Calculated properties

adsorbate-free Ta (110) facet, C atom (in C3H9Si; bonded to 3 H and Si) of reacted SiHMe3 (split into C3H9Si (on Ta) and H (on Ta)), θ = 0.81 nm⁻² by r2SCAN ΔSCF on r2SCAN+rVV10 geometries (remark: its lab check passed, but had no case like this; other products may be lower) -> C 1s binding energy (referenced to the Fermi level, calibrated to one measured line) 283.83 eV
reaction Al(CH3CH(CH2)CH3)2(CH3O)* → Al(CH3CH(CH2)CH3)2* + CH3O* on Al-terminated D023-ZrAl3(110) by harmonic transition-state theory on r2SCAN+rVV10//rev-vdW-DF2 (remark: the same calculation in rev-vdW-DF2 missed its lab check on barriers) -> base-10 logarithm of the forward reaction rate constant in s⁻¹ at 200 °C 4.6, base-10 logarithm of the forward reaction rate constant in s⁻¹ at 300 °C 6.1, base-10 logarithm of the forward reaction rate constant in s⁻¹ at 400 °C 7.2, log10(k_rev/s⁻¹) at 300 °C, per site at unit coverages 6.5, log10 of the reactive sticking coefficient at 300 °C 0.0
isolated Zr adatom on Al(110) by RPBE (remark: the same calculation in r2SCAN+rVV10 missed its lab check on barriers; the adatom is metastable, as it's lower once it enters or rearranges the surface) -> adatom migration barrier for hopping in the second most favourable direction 1.857 eV, exchange-mechanism migration barrier of the adatom at the surface 0.089 eV
silicon (110) terminated by hydrogen on each top silicon atom, then given 3.2 more hydrogen atoms per nm², recoil ejection of H from the surface, topmost H, bonded to 1 surface Si atom, initial velocity along the outward normal, 1.25 nm² supercell, T = 0 K by r2SCAN molecular dynamics (remark: this method missed its lab check on differences between elements' cohesive energies; from the kinematics of one elastic head-on hit from behind, so not a sputtering threshold) -> kinematic minimum of the He ion energy for producing the threshold recoil 6.56 eV, kinematic minimum of the Ne ion energy for producing the threshold recoil 23.3 eV, kinematic minimum of the Ar ion energy for producing the threshold recoil 43.9 eV, kinematic minimum of the Kr ion energy for producing the threshold recoil 89.7 eV, kinematic minimum of the Xe ion energy for producing the threshold recoil 139 eV, threshold electron energy for knock-on ejection 1.93 keV
(101) face of alpha-cristobalite SiO2 carrying 4.9 hydroxyls per square nanometre as single silanols, C atom (bonded to 3 H and C; one of 2 alike) of intact adsorbed GaMe2(OiPr), θ = 0.61 nm⁻² by r2SCAN on r2SCAN+rVV10 geometries -> ground-state Bader charge of C 0.00 e, atoms-in-molecules (AIM) charge on C with the core vacancy present and its charge counted -1.10 e, adsorbate's uptake of Bader electrons in response to core ionisation (overstates the charge transfer) 0.06, range (max − min) of C 1s shifts over like atoms in the initial-state approximation 0.30 eV
a-Ga-Zn-O (cation ratio Ga:Zn = 2:1), O atom (neighbours Ga at 1.86 Å (which has 5 O), Ga at 1.87 Å (4 O), Ga at 1.94 Å (4 O)), undefected host, quenched structure no. 3 by HSE06 ΔSCF on r2SCAN geometries (remark: not checked against measurements; a learned potential made the glass) -> oxygen 1s core-level binding energy minus its mean value in the film without defects 0.46 eV
O interstitial near the amorphous Al2O3/amorphous InGaZn4O7 interface, 4.3 Å into the amorphous InGaZn4O7 from interface 1, bonded to 1 Ga + 1 In + 2 Zn at charge 0, bonded to 2 Al + 1 In + 1 Zn at charge -2, Fermi level at the VBM of amorphous InGaZn4O7, against O2 molecules by HISS (remark: one site in one model; the defect moves or rebonds away from this site; not checked against measurements) -> E^f (q = 0) 0.95 eV
near-interfacial V_O in an amorphous La2O3/SiO2 bilayer, both layers amorphous, z = 0.3 Å into a-SiO2 (z = 0 at interface 1), bonding neighbors: 2 La, 1 Si by hybrid DFT (HSE06) (remark: one site in one model; a metastable level; this method missed its lab check) -> unrelaxed trap level (+1 → 0, initial-state geometry) above the valence band top of amorphous La2O3 3.77 eV, reorganisation energy released in charge state 0 after vertical charge transition from +1 1.60 eV, unrelaxed trap level (0 → +1, initial-state geometry) above the valence band top of amorphous La2O3 0.63 eV, reorganisation energy released in charge state +1 after vertical charge transition from 0 1.55 eV, mass-weighted atomic displacement on charge capture or emission, ΔQ (+1/0) 4.7 amu^½ Å
an O vacancy in amorphous In-Ga-Zn oxide (In:Ga:Zn = 5:1:3), Fermi level at the conduction band minimum, against ½O2 by DD-PBE0 (remark: a learned potential made the glass; not checked against measurements) -> SD over samples of the formation energy at the ground-state site, q = +2 0.17 eV
Al on Ti's site in a stack of amorphous ZrO2 between TiN(001) electrodes with 5.2 more O per nm², in the electrode's outer plane at interface 1, at a site bonded to 5 N + 1 O, 8.6×10¹³ per cm² by LAK (remark: one site in one model; not checked against measurements) -> ΔH_f at the electrode Fermi level vs. fcc Al and hcp Ti 1.56 eV
cubic BAs (F-43m), interstitial Br, most stable configuration on the diffusion path by DFT (r2SCAN) (remark: a rival form or path lies close; not checked against measurements) -> minimum principal component of the elastic dipole tensor, charge state -1, Fermi level at the valence band maximum (positive for expansion) 9.5 eV, elastic dipole P_mid (intermediate eigenvalue, positive for outward expansion of the crystal), charge -1, E_F = VBM 10.9 eV, maximum principal elastic dipole, charge -1, E_F − E_VBM = 0 (positive for expansion) 54.1 eV
amorphous Ga-Zn oxide (Ga:Zn = 1:5), Zn atom (bonded to 4 O; 2.47 Å from the defect) at an O vacancy holding two H (charge +2; as one H on metal and a hydroxyl; the missing O was bonded to 4 Zn; nearest metals Zn at 1.9 Å, Zn at 2.0 Å, Zn at 2.4 Å, Zn at 2.7 Å and Zn at 3.5 Å) by LAK on r2SCAN geometries (remark: such values missed their lab check; a learned potential made the glass) -> electric quadrupole interaction constant C_Q(⁶⁷Zn) 29.3 MHz
a-In-Zn-O (cation ratio In:Zn = 1:2), O atom (bonded to 2 In and 2 Zn at 2.00 to 2.18 Å), undefected host, quenched structure no. 6 by LAK on r2SCAN geometries (remark: such values missed their lab check; a learned potential made the glass) -> C_Q(¹⁷O) -3.14 MHz
GaAl3P4 (P-43m), interstitial Ru, an ordered alloy by r2SCAN with HSE06 band edges (remark: a lower state may be missing) -> zero-phonon line energy E_ZPL for capture of a hole by the defect with charge 0 1.31 eV, reorganization energy for hole capture by the q = 0 defect 0.20 eV, mean energy of the phonons coupled to hole capture by a centre of charge 0 36 meV, Huang–Rhys factor (lower bound) for hole capture in the 0 charge state 5.6, classical barrier for nonradiative hole capture in charge state 0 1.53 eV, emission linewidth at 300 K for hole capture by the 0 charge state 0.26 eV
clean Si-Co-Si trilayer-terminated CoSi2(111), surface Si atom (bonded to Co, and to O and 2 Cl of the adsorbate; 1.2 Å above the adsorbate-free surface's top heavy atom) beside reacted WOCl4 (split into Cl2OW (on Co and Si), Cl (on Si) and Cl (on Co and Si)), θ = 0.91 nm⁻² by r2SCAN ΔSCF on r2SCAN+rVV10 geometries (remark: its lab check passed, but had no case like this; other products may be lower) -> Si 2p3/2 binding energy (referenced to the Fermi level, calibrated to one measured line) 101.00 eV, Si 2p3/2 relative binding energy (substrate line set to zero) 1.61 eV, initial-state contribution to the substrate-referenced silicon 2p3/2 binding-energy shift 1.13 eV, Si 2p3/2 final-state shift vs. the substrate line 0.48 eV
ZnBr2 (CdI2 type) on HfSe2 as a parallel bilayer in the eclipsed AbC AbC stacking, anion positions in capital letters, lowest plane first, strained to remove the lattice mismatch by optB86b-vdW (remark: not checked against measurements) -> out-of-plane potential difference (top minus bottom, in vacuum) 97.5 mV, interlayer shear mode of rigid layers 14.5 cm^-1, LB mode frequency (rigid-layer approximation) 28.2 cm^-1
amorphous In-Zn oxide (In:Zn = 1:1), In atom (bonded to 5 O; 3.89 Å from the defect) at interstitial H (charge -1; as H on metal; nearest metals In at 1.8 Å, In at 2.7 Å, Zn at 2.9 Å, In at 2.9 Å and Zn at 3.5 Å) by DFT (r2SCAN) (remark: not checked against measurements; a learned potential made the glass; the structure isn't a minimum in HSE06; usually not the lowest form at this charge; without the cell's charged background, about 0.2 eV higher per unit of positive charge; with the core hole its sign may differ) -> initial-state contribution to the In 1s binding energy shift from the average over In atoms in the defect-free film -0.14 eV, initial-state In 1s core-level binding energy shift relative to the same atom in the defect-free structure -0.02 eV
GaN, Li incorporated on the Ga sublattice complexed with Mg incorporated on the Ga sublattice, lowest formation energy configuration for each q by hybrid DFT (HSE06) (remark: the pair may not be bound; not checked against measurements) -> E_f(strained) − E_f(unstrained) for q = -3 at E_F = E_VBM, hydrostatic ΔV/V_0 = -1.5% 108 meV, E_f(strained) − E_f(unstrained) for q = -3 at E_F = E_VBM, hydrostatic ΔV/V_0 = +1.5% -120 meV, E_form(ε_biax = -2%) − E_form(ε_biax = 0), (001) plane, q = -3, E_F = E_V 52 meV, E_form(ε_biax = +2%) − E_form(ε_biax = 0), (001) plane, q = -3, E_F = E_V -601 meV, formation energy at -1% strain under [100] uniaxial stress relative to the unstrained crystal, charge state -3, energetically most favourable orientation, Fermi level at the valence band maximum -100 meV, formation energy at +1% strain under [100] uniaxial stress relative to the unstrained crystal, charge state -3, energetically most favourable orientation, Fermi level at the valence band maximum -138 meV
MoP (P-6m2), Au migration by the vacancy mechanism, on Mo's site, paired with a vacancy of Mo by PBEsol on r2SCAN geometries (remark: not checked against measurements; a structure wasn't relaxed in its final electronic state; a saddle isn't fully relaxed; activation energies built on it missed their lab check) -> barrier to migration parallel to the (001) plane 4.06 eV, upper bound on the 3D migration barrier 5.72 eV, peak energy of the highest impurity–vacancy exchange step, measured from the most strongly bound impurity–vacancy pair 0.28 eV
Al on Ga's site with added F near the interface of amorphous HfO2 on amorphous InGaZnO4, 1.0 Å into the amorphous InGaZnO4 from interface 1 by hybrid DFT (HSE06) (remark: one site in one model; the passivant doesn't stay bonded at the defect; includes a wider rearrangement of the stack; not checked against measurements) -> passivation reaction energy referenced to F2 molecules, with the Fermi level at mid-gap of amorphous InGaZnO4 (negative = exothermic) -2.37 eV, reaction energy of passivation by HF with release of 1/2 H2, Fermi level at midgap of amorphous InGaZnO4 (negative = exothermic) 0.54 eV
reconstructed clean monoclinic HfO2(001) after O → 2 Br replacement at a density of 0.9 per nm², recoil ejection of Br from the surface, Br atom 0.69 Å below the topmost atom, with 3 Br-Hf bonds to the surface, recoil along the outward surface normal, 1.06 nm² cell, 0 K by r2SCAN molecular dynamics (remark: not checked against measurements) -> estimated asymptotic outward kinetic energy of Br for an initial recoil energy of 6.328 eV 0.29 eV, estimated asymptotic outward kinetic energy of Br for an initial recoil energy of 8.041 eV 2.11 eV
NbAs (I4_1md), freestanding 0.68-nm-thick (112)-oriented thin film, 6-atomic-layer slab, asymmetric termination, ordered F adsorption on the Nb-terminated top side at a coverage of 3.2 × 10¹⁴ atoms/cm² by RPBE on rescaled r2SCAN geometries (remark: functionals differ widely on its moments) -> Fermi-level DOS normalized per conductor atom 0.488 states/(eV atom)
bare (100) surface of TiC, ordered monolayer of the amine C12H27N (R-NH2 → RNH2*, R = dodecyl), packing density 3.57 molecules/nm², 1 per supercell by BEEF-vdW on rev-vdW-DF2 geometries (remark: not checked against measurements) -> average reaction energy per adsorbate (uncoated surface and gas as reference, negative = favourable) -1.17 eV, substrate workfunction (WF) before SAM deposition 4.66 eV
the product complex of the gas-phase abstraction Ta(CH3O)5 + OH → Ta(CH3O)4(HCHO) + H2O, doublet by r2SCAN-D4//ωB97X-D3(BJ) (remark: not checked against measurements) -> enthalpy at 298 K with respect to the infinitely separated reactants -162.8 kJ/mol